DFT results

crystal  case  method  remark  result
Mn substituting for Ru at the coincidence interface of RuAl(110) with Ti-terminated TiN(111)  one solute atom per 1.64 nm², with TiN strained 1.7% and -1.2% to fit a 13:21 surface-cell match at 11.3° rotation  DFT-PBEsol  not checked against measurements; an idealized interface, with no sites tried inside the TiN  ΔE_seg for the lowest-energy segregation site, bulk RuAl substitutional reference (negative = attractive) 0.04 eV
substitutional Mg at the Ru site of the Σ5 (310)[001] symmetric tilt grain boundary in CsCl-type RuAl  X_Ru substitutional at the GB, distance to GB plane 0.6 Å, one X atom per 0.84 nm²  DFT (r2SCAN)  not checked against measurements  solute binding energy relative to a substitutional site in bulk RuAl, negative if bound -0.14 eV
P substituting for Al at the RuAl(110)/Si-terminated 3C-SiC(111) coincidence interface  one solute atom per 1.64 nm², with SiC strained 0.8% and -1.3% to fit a 13:20 surface-cell match at 16.1° rotation  RPBE  not checked against measurements; an idealized interface, with no sites tried inside the SiC  ΔE_seg for the lowest-energy segregation site, bulk RuAl substitutional reference (negative = attractive) -0.47 eV
P substituting for Ru at the metastable form of the coincidence interface of RuAl(110) with O-terminated α-quartz SiO2(0001)  substituting for Ru 2.6 Å from the interface plane, one solute atom per 1.26 nm², matched at 10:6 surface cells, rotated by 0°, SiO₂ strained by 1.1% and -1%  DFT (r2SCAN)  not checked against measurements; an idealized interface, with no sites tried inside the SiO2; the partner has distorted; the clean interface may be only metastable; the host has moments that may be an artifact; the interface was relaxed in a higher electronic state  solute binding energy relative to a substitutional site in bulk RuAl, negative if bound -3.31 eV